[r²SCAN+rVV10] shorted GaN thin-film capacitor (wurtzite structure, (0001) orientation) with WN(0001) electrodes terminated by tungsten, 8 cation planes thick, NiAs-type WN strained to fit the film, single domain, at the interface that the polarization points toward (remark: not checked against measurements; an interface reacted; the film reconstructed here): area-normalised count of contacts from film nitrogen to electrode tungsten = 34.2 per nm², shortest distance from a film nitrogen atom to an electrode tungsten atom = 2.09 Å, average N(film)–W(electrode) contact distance = 2.09 Å, area-normalised count of contacts from film gallium to electrode tungsten = 26.6 per nm², shortest distance from a film gallium atom to an electrode tungsten atom = 2.68 Å, average Ga(film)–W(electrode) contact distance = 2.85 Å
[r²SCAN+rVV10] parallel-plate capacitor of wurtzite-type GaN(0001) with both W(110) plates grounded, 8 cation planes thick, bcc W strained to fit the film, single domain, at the interface that the polarization points away from (remark: not checked against measurements; an interface reacted): area-normalised count of contacts from film nitrogen to electrode tungsten = 29.7 per nm², shortest distance from a film nitrogen atom to an electrode tungsten atom = 1.99 Å, average N(film)–W(electrode) contact distance = 2.20 Å, area-normalised count of contacts from film gallium to electrode tungsten = 27.4 per nm², shortest distance from a film gallium atom to an electrode tungsten atom = 2.60 Å, average Ga(film)–W(electrode) contact distance = 2.90 Å